DFT results

We ran DFT (PBE) on ZnTlGaO4 (R3m) (+2% strain along the [11-20] axis, no transverse cell relaxation) (remark: doubtful: the gap is so narrow that the bands may be inverted) and found that its mean electron mass is 0.10 m_e.